Simulation summary

Calculations on titanium iron germanide (Ti₂FeGe₂) (space group P4/mbm, tetragonal) with r2SCAN yield a logarithmic derivative of the magnetic moment with respect to volume of 1.13 and a bulk modulus B of 140 GPa.

With r2SCAN+rVV10, we obtain for Sr4AsP2 (space group I-42d) a product of resistivity and electron mean free path along the least favourable axis of 34.9 ×10⁻¹⁶ Ω m².

With r2SCAN+rVV10, we obtain for lanthanum indium gallium bromide (LaIn₂GaBr₆) (space group R3, rhombohedral) a gallium 4s occupation number per atom of 1.9, a VBM-referenced center of mass of the occupied Ga 4s partial DOS of -3.09 eV, a gallium 4p occupation number per atom of 0.9, a bromine 4p occupation number per atom of 5.4 and a VBM-referenced center of mass of the occupied Br 4p partial DOS of -2.32 eV.

Calculations on Sr2PdPtN (space group P4/mmm) with r2SCAN yield an avg. Im ε_inter for λ from 800 to 2500 nm of 13.

With r2SCAN, we obtain for hafnium aluminum phosphide (Hf₄AlP) (space group I422, tetragonal) a product of resistivity and electron mean free path along the least favourable axis of 34.1 ×10⁻¹⁶ Ω m².

Calculations on double perovskite MgCa₂TeO₆ with HSE06 yield a computed electronic band gap of 5.2 eV.

Calculations on intermetallic NbVMo₁₄ (space group Cmmm, orthorhombic) with r2SCAN yield a plasma frequency ω_p of 7.51 eV, a v_F,rms of 8.24 ×10⁵ m/s, a ρλ of 7.63 ×10⁻¹⁶ Ω m², a ħω_p,min of 7.07 eV, a highest plasma frequency ω_p in any direction of 7.73 eV and a ρλ product along the best axis of 7.27 ×10⁻¹⁶ Ω m².

With r2SCAN, we obtain for intermetallic Nb₃Mo₂Rh (space group P4/mmm, tetragonal) an optical absorption per unit volume of a small spherical particle in water between 400 and 700 nm of 10 μm²/μm³ and an optical absorption per unit volume of a small spherical particle in water between 700 and 1350 nm of 2.4 μm²/μm³.

Calculations on V₂Y₂Ge₂C (space group I4/mmm, tetragonal) with r2SCAN yield a partial DOS of Y 4d states at E_F per eV and Y atom of 0.98, a partial DOS of V 3d states at E_F per eV and V atom of 0.65, a partial DOS of Ge 4s states at E_F per eV and Ge atom of 0.008, a partial DOS of Ge 4p states at E_F per eV and Ge atom of 0.14 and a partial DOS of C 2p states at E_F per eV and C atom of 0.086.

With r2SCAN, we obtain for copper phosphide (Cu₇P) (space group Fm3̄m, cubic) a reflectivity for light of wavelength 450 nm of 64 %, a reflectivity for light of wavelength 550 nm of 70 %, a reflectivity for light of wavelength 633 nm of 75 % and a reflectivity for light of wavelength 650 nm of 77 %.

Calculations on intermetallic IrCuIn₄ (space group P4/mmm, tetragonal) with r2SCAN yield a V_zz at the In nucleus of 6.67 ×10²¹ V/m², an EFG asymmetry (In) of 0.87, an absolute value of eQV_zz/h at the indium nucleus of 125 MHz and a highest ν_NQR(In) of 19.4 MHz.

With r2SCAN+rVV10 shifted to the HSE06 gap, we obtain for lithium promethium holmium telluride (Li₄PmHo₃Te₈) (space group R3̄m, rhombohedral) a RI (long-wavelength limit) of 2.78, a high-frequency dielectric constant of 7.75, an index of refraction at 589 nm of 3.19, a long-wavelength birefringence of 0.136, an optical birefringence at 589 nm of 0.275 and a photon energy hν at the 1 per micron onset of direct absorption of 2.74 eV.

With r2SCAN, we obtain for intermetallic La₃YAl₈ (space group P3m1, trigonal) an imaginary dielectric function ε_2 (interband only) at 3 eV of 16 and an imaginary dielectric function ε_2 (interband only) at 5 eV of 7.9.

With r2SCAN+U, we obtain for W₂O₁₃P₃ (space group P2₁/c, monoclinic) a magnetization M of 0.0 μB per atom.

Calculations on sodium europium selenide (NaEu₂Se₃) (space group Immm, orthorhombic) with r2SCAN+rVV10 yield a volume of 27 Å³ per atom.

Calculations on ZnS (zinc sulfide) (space group P6₃mc, hexagonal) with r2SCAN yield a pressure derivative of the band gap of 58.4 meV/GPa, a computed band-gap deformation potential dE_g/d ln V of -4.59 eV, a computed direct-gap volume deformation potential a_V of -4.59 eV and a bulk modulus B of 78.6 GPa. As measured, ZnS (phase not stated) has a pressure slope of the gap of 65 meV/GPa (direct gap E0) and a bulk modulus of 77.1 GPa.